Simulation summary

At the r2SCAN+U level, a random substitutional alloy of Ni0.667Zn2.333V2O8 [Cmce] shows a mean nearest neighbour distances (Ni–O) of 2.07 Å and a mean nearest neighbour distances (Zn–O) of 2.09 Å. According to r²SCAN, a random substitutional alloy of Ir0.476Rh1.524P [Fm-3m] has a mean nearest neighbour distances (Ir–P) of 2.38 Å and a mean nearest neighbour distances (Rh–P) of 2.39 Å.